First-principles data

Q: What does optB88-vdW give for body-centered cubic strontium?
A: The N(E) within ~0.2 eV of E_F is 1.050 states/eV per atom and the Fermi velocity averaged over the Fermi surface is 3.077 10⁵ m/s.

Q: What does GGA-PBEsol give for RhCu5 (R32, #155)?
A: The lowest optical-branch frequency at the BZ center (negative for an imaginary mode) is 106.3 cm^-1.

Q: What does SOGGA give for CsAs4N3O6 (P6/mmm, #191) (remark: doubtful: it includes the strain energy of another functional's geometry)?
A: The formation enthalpy is -0.97 eV atom⁻¹.

Q: What does PBEsol+DMFT give for CoPt (P-3m1, #164)?
A: The largest screened d-shell local moment in the paramagnetic phase is 1.223 Bohr magnetons, the largest instantaneous d-electron local moment is 1.775 Bohr magnetons and the quasiparticle mass enhancement is 2.631.

Q: What does GGA-PBEsol give for Sc2GeO4 (Fd-3m) (at 8 GPa)?
A: The atomic volume is 12.3 Å^3/atom.

Task: estimate the PBEsol+DMFT result for Ni5Ag2Sb (I4/mmm, #139).
Answer: largest screened d-shell local moment in the paramagnetic phase 0.211 Bohr magnetons, largest instantaneous d-electron local moment 1.000 Bohr magnetons and quasiparticle mass enhancement 1.667

Q: What does r²SCAN give for MgSb2 (Cmce, #64) (remark: doubtful)?
A: The N(E) within ~0.4 eV of E_F is 0.095 states/eV per atom.

Task: estimate the MS-PBEl result for Nb3Fe2Cu (P4/mmm, #123) (in the Hf3Fe2Cu lattice).
Answer: net spin moment 0.40 μ_B/atom

Q: What does r²SCAN give for CsK2AsO4 (I-42m, #121) (+1% strain along the [110] axis, no transverse cell relaxation)?
A: The effective mass of electrons is 0.44 m₀.

Q: What does Stillinger-Weber (force field) give for Cd2ZnS2Se (P3m1, #156) (external pressure of 6 GPa)?
A: The lowest optical-branch frequency at the BZ center (negative for an imaginary mode) is 75.01 cm^-1.

Q: What does r2SCAN+D3(BJ) give for NaAgTlPO4 (I-4, #82) (remark: doubtful: it includes the strain energy of another functional's geometry)?
A: The formation enthalpy is -1.71 eV atom⁻¹.

Task: estimate the DFT-LDA result for Nb2CrMn3Ru6 (C2/m).
Answer: N(E) within ~0.4 eV of E_F 0.977 states/eV per atom, electron spin polarization in an energy window around E_F 35.71 % and maximum site-projected spin moment 2.971 Bohr magnetons